Calculated properties

According to rev-vdW-DF2, subsurface Cl interstitial at the Al-terminated Al3Ti(110) surface (1.4 Cl atoms/nm², lowest-energy site 2.15–5 Å below the surface) (remark: metastable, as a structure with a displaced host atom lies over 1 eV lower) has a maximum host-atom displacement Δr_max of 0.73 Å and a host strain energy E_strain of 2.83 eV. At the rev-vdW-DF2 level, subsurface interstitial F under the N-terminated ε-TaN(10-11) surface (the most weakly bound atom of an adsorbed layer of 4.8 F atoms/nm² (4 per cell), with the others left on the surface, most stable site up to 2.15 Å deep) (remark: metastable, as a structure with a displaced host atom lies lower) shows a greatest distance moved by a host atom under the combined influence of the cell's F atoms of 0.22 Å and a F-induced host strain energy (supercell total for all F atoms) of 1.69 eV. At the rev-vdW-DF2 level, subsurface H interstitial at the Al-terminated NiAl(100) surface (least tightly bound of 7 adsorbed H per cell (10.6 per nm²), incorporated at its most favorable site 2.15 to 4.3 Å into the slab, with the others kept on the surface) shows a greatest distance moved by a host atom under the combined influence of the cell's H atoms of 0.20 Å and a H-induced host strain energy (supercell total for all H atoms) of 0.44 eV. According to rev-vdW-DF2, sub-surface interstitial hydrogen below tetragonal MoSi2(110) with Mo/Si termination (1.9 H atoms/nm², lowest-energy site 2.15–4.3 Å below the surface) has a maximum host-atom displacement Δr_max of 0.21 Å and a host strain energy E_strain of 0.31 eV. According to rev-vdW-DF2, the transition state of chlorine in-diffusion at the Ni–Si-terminated NiSi(111) surface (axes b < a < c, 1.3 Cl atoms/nm², between its most stable site on the surface and that 2.15 to 4.3 Å deep) (remark: a whole plane shifted sideways, so it may depend on the slab's size; the saddle leads to a state with a displaced host atom) has a maximum host-atom displacement Δr_max of 1.31 Å and a host strain energy E_strain of 5.07 eV. According to rev-vdW-DF2, the TS geometry for migration of atomic nitrogen into Nb(110) (1.6 × 10¹⁴ N atoms/cm², between the preferred adsorption site and the preferred site up to 2.15 Å below the surface) has a maximum host-atom displacement Δr_max of 0.43 Å and a host strain energy E_strain of 0.74 eV. At the rev-vdW-DF2 level, the TS for inward diffusion of H into FM Ni(111) (14.7 at./nm² of adsorbed H (7 per simulation cell), path linking the weakest-bound atom's most stable surface and subsurface (to 2.15 Å depth) sites, others as surface spectators) (remark: the saddle leads to a state with another adatom moved) shows a greatest distance moved by a host atom under the combined influence of the cell's H atoms of 0.13 Å and a H-induced host strain energy (supercell total for all H atoms) of 0.25 eV. At the rev-vdW-DF2 level, the transition state for diffusion of C into the Si/Ti-terminated C54-TiSi2(131) surface (axes a < b < c, 1.4 C atoms/nm², between its most stable site on the surface and that up to 2.15 Å deep) (remark: the highest saddle may be that of a move along the surface; the saddle leads to a state with a displaced host atom) shows a maximum host-atom displacement Δr_max of 1.44 Å and a host strain energy E_strain of 1.60 eV.